Computed values

1. cubic hafnium(IV) oxide: GGA-PBE (remark: doubtful: it includes the strain energy of another functional's geometry) energy relative to anatase 80.57 meV atom⁻¹